First-principles data

crystal  space group  case  theory  calculated VBM–CBM gap [eV]
HfSiC2  P3m1, No. 156  +0.8% equibiaxial strain in (0001)  TASK  2.00